DFT results

bare cubic zinc-blende ZnS(110), etch step *Zn + *SH + HCl(g) → *Zn-Cl + H2S(g) (HCl turning SH into H2S; once the site has reacted with 1 HCl), 1.22 nm² supercell
functional: r2SCAN+rVV10
atomic charge of the reacting S atom at the transition state from Bader analysis: -0.30 e
atomic charge of the reacting Cl atom at the transition state from Bader analysis: -0.56 e
atomic charge of the reacting H atom at the transition state from Bader analysis: 0.30 e